DFT results

Calculations on La5B4N9 (Pbcm, orthorhombic) with r²SCAN yield a formation energy of -1.57 eV/atom.

Calculations on MgBe3TeSe3 (Pmn2_1, orthorhombic) with a search for surface states (r2SCAN) (remark: may differ on a face or cut of like energy) yield a calculated part of the energy gap Eg taken up by surface states of 0.02 eV, a calculated extension of filled surface states into the gap from the valence band edge of 0.00 eV and a calculated band gap narrowing due to unoccupied surface states of 0.02 eV.

Calculations on the zirconium lead boride Zr2PbB2 (P-6m2, hexagonal) with GGA-PBEsol yield a G of 106 GPa and a tensile modulus of 258 GPa.

With r2SCAN0, we obtain for IrSi23O47F (Amm2, orthorhombic) a formation energy of -2.85 eV/atom.

Calculations on CaAl2SiO6 (P2_1/c, monoclinic) with r²SCAN yield a density ρ of 3.43 g/cm^3, a formation energy ΔEcp relative to the most competing phases of 24 meV/atom and an energy of cohesion of 6.38 eV/atom. In the lab, CaAl2SiO6 (Ca-Tschermaks, C-centered clinopyroxene, C2/c) shows a density of 3.438 g/cm³ (from unit cell).

Calculations on the rubidium sodium ruthenium bromide Rb2NaRuBr6 (I4/m, tetragonal) with r2SCAN+rVV10 (remark: the magnetic order is undecided) yield a net magnetic moment μ of 0.00 μB/atom.

With HSE, we obtain for Mg63Zn8GeN48 (Cm, monoclinic) a calculated band-gap energy of 1.40 eV.

Calculations on RbBa2Sr2Ca2H5S4 (Ccce, orthorhombic) with r2SCAN0 yield a calculated band-gap energy of 4.21 eV.

Calculations on VO(PO4) (P4/n) with r2SCAN+rVV10 yield a bulk modulus of 56 GPa.

With r2SCAN+U ΔSCF, scaled to measurement, we obtain for Gd8Lu4Al17Si3O45N3 (P1, triclinic) an estimated lowest 4f→5d absorption energy of Ce³⁺ of 2.06 eV.

Calculations on the (211) surface of MgZnSi2P4 (I-4) with r²SCAN yield an E_surf of 1.01 J/m^2.

Calculations on the potassium actinium gallium selenide KAc2GaSe5 (I4/mcm, tetragonal) with HSE yield a formation energy of -1.71 eV/atom.

Calculations on the Ca-Ta-Ru compound CaTa2Ru3 (P4/mmm, tetragonal) with r²SCAN yield a G of 87 GPa and a tensile modulus of 218 GPa.

Calculations on the (101) facet of titanium iron aluminum antimonide Ti3Fe3AlSb3 (Imm2, orthorhombic) (NM calculation) with r²SCAN (remark: may be polar) yield an E_surf of 1.50 J/m^2.

With r²SCAN, we obtain for the erbium cobalt palladium boride Er8Co23PdB16 (Fmmm, orthorhombic) a density ρ of 9.62 g/cm^3, a formation energy ΔEcp relative to the most competing phases of 32 meV/atom and a total density of states (TDOS) at EF of 0.26 per eV per atom.

Calculations on InGeTe2(11-26) (R-3m, rhombohedral) with r2SCAN+rVV10 yield a work function Φ of 4.42 eV.

Calculations on the barium bismuth scandium oxide Ba20Bi3Sc8O28 (Pmmm, orthorhombic) with r²SCAN yield a volume of 20.6 Å3/atom.

With r²SCAN, we obtain for the lithium holmium nickel germanide Li4Ho5Ni4Ge6 (P4/mbm, tetragonal) a density ρ of 7.65 g/cm^3, a formation energy ΔEcp relative to the most competing phases of 151 meV/atom and a total density of states (TDOS) at EF of 0.59 per eV per atom.

With LDA, we obtain for the praseodymium nickel rhodium arsenide PrNiRhAs2 (P4/nmm, tetragonal) (compare: mixture) (remark: 4f levels left out) a calculated Eg (LDA) of 0.00 eV.

Calculations on the gadolinium gallium aluminum nitride GdGaAl34N36 (P3m1, trigonal) with HSE yield a calculated band-gap energy of 5.05 eV.

Calculations on Hg10Zn6BeTcO18 (P1, triclinic) with r²SCAN yield a volume of 15.8 Å3/atom.

Calculations on the (0001) surface of IrCu (R-3m) (slab: large) with r²SCAN yield a ΔE_ads(H2O) at the r²SCAN level of -0.48 eV, a ΔE_ads(NH3) at the r²SCAN level of -0.91 eV and an adsorption energy of H2O relative to that of NH3 at the r²SCAN level of 0.43 eV.

Calculations on NaCu6O8 (Pmn21) with r²SCAN yield a density ρ of 5.27 g/cm^3, a formation energy ΔEcp relative to the most competing phases of 42 meV/atom, an energy of cohesion of 3.93 eV/atom and a total density of states (TDOS) at EF of 0.13 per eV per atom.

Calculations on LiMnVO4 (Cmcm) with r2SCAN+U yield a formation energy of -2.38 eV/atom.

Calculations on Ni2GeAs (R-3m, rhombohedral) with r2SCAN+rVV10 yield a volume of 15.2 Å3/atom.

With r²SCAN, we obtain for MoSi62N (R3m, rhombohedral) a volume of 19.8 Å3/atom.

Calculations on the (120) facet of thallium silver sulfide TlAg47S24 (Amm2, orthorhombic) with r²SCAN (remark: perhaps lowered by a distortion) yield an E_surf of 0.35 J/m^2.

With r²SCAN, we obtain for Zr6C5Sb2 (P-3m1, trigonal) a formation energy of -0.90 eV/atom.

With HSE, we obtain for silver tantalate (C2/c, monoclinic) a calculated band-gap energy of 3.37 eV.

Calculations on the copper scandium oxide CuSc5O8 (F-43m, cubic) with HSE yield a formation energy of -3.27 eV/atom.

With r²SCAN, we obtain for Zr3Cu3GeSi2 (Fmmm, orthorhombic) a bulk modulus of 148 GPa.

Calculations on the (112) surface of NdScNi (Pnma) (no spin) with r2SCAN+rVV10 yield an E_surf of 1.32 J/m^2.